cubic spinel cadmium indium oxide / DFT-HSE06 / cell length a: 9.190 Å; vs expt.: a = 9.167 Å (spinel)
TiTaCr4 (space group F-43m), Sc substituting for Ti, 1 in 4 / DFT-r2SCAN / cell length a: 6.881 Å / doped-site bond distance d_avg, averaged over the 16 nearest neighbours: 2.900 Å / change in cell volume per atom: 1.091 %
Na2In2SiS6 (space group Cc), Sb substituting for S (site 1 of 6), 1 in 24 / DFT-HSE06 / cell length a: 12.01 Å / unit-cell edge length b: 8.106 Å / unit-cell edge length c: 12.49 Å / doped-site bond distance d_avg, averaged over the 4 nearest neighbours: 2.956 Å / change in cell volume per atom: 2.513 %
monoclinic gadolinium sesquioxide, arsenic on the oxygen site (As_O) (site 3 of 5), substituted fraction x = 1/18 / DFT-PBEsol / cell length a: 14.18 Å / unit-cell edge length b: 3.613 Å / unit-cell edge length c: 8.982 Å / change in cell volume per atom: 5.231 %
K₃H₂F (space group I4/mmm) / DFT-r2SCAN / cell length a: 3.896 Å / unit-cell edge length c: 16.55 Å
HfZr₂Se₂Te₄ (space group Cm) / r2SCAN+D3(BJ) / cell length a: 20.32 Å / unit-cell edge length b: 3.915 Å / unit-cell edge length c: 6.617 Å / ρ: 6.495 g cm⁻³ / ⟨d_NN⟩: 2.767 Å / conventional-cell β: 90.39 °
Ca2SnO4 (space group Pbam), Na substituting for Sn, 1 in 4 / DFT-r2SCAN / cell length a: 5.798 Å / unit-cell edge length b: 9.605 Å / unit-cell edge length c: 3.325 Å / doped-site bond distance d_avg, averaged over the 6 nearest neighbours: 2.329 Å / change in cell volume per atom: 1.589 %
As2O3 (space group P21) / HSE06+D3 / cell length a: 8.185 Å / unit-cell edge length b: 4.590 Å / unit-cell edge length c: 9.207 Å / ρ: 3.862 g cm⁻³ / ⟨d_NN⟩: 1.784 Å / conventional-cell β: 100.4 °; vs expt.: As2O3 (phase not stated): density 3860 kg/m³ (293 K)
ordered Sn₀.₅Ge₀.₅Se (space group P2₁/c) / r2SCAN+rVV10 / cell length a: 7.916 Å / unit-cell edge length b: 4.580 Å / unit-cell edge length c: 11.29 Å
Ge₂N₂O (space group Cmc2₁), rhenium on the germanium site (Re_Ge), Re doping level: 12.5% / DFT-HSE06 / cell length a: 9.552 Å / unit-cell edge length b: 5.827 Å / unit-cell edge length c: 5.141 Å / doped-site bond distance d_avg, averaged over the 4 nearest neighbours: 1.917 Å / change in cell volume per atom: 2.941 %
Mn₂RuZnN (space group P4/mmm) / DFT-PBEsol / cell length a: 3.764 Å / unit-cell edge length c: 3.994 Å
P₂WO₈ (space group C2/m), arsenic on the phosphorus site (As_P) (site 1 of 2), As doping level: 12.5% / r2SCAN+rVV10 / cell length a: 15.36 Å / unit-cell edge length b: 5.162 Å / unit-cell edge length c: 6.950 Å / doped-site bond distance d_avg, averaged over the 4 nearest neighbours: 1.687 Å / change in cell volume per atom: 0.820 %